Simulation summary

EAM (force field) gives ZrTaPt8 [No. 65] a V/N of 16 Å3/atom.

HSE06 predicts that Ca4Ir4Ga2SiGe [No. 107] has a V/N of 21 Å3/atom.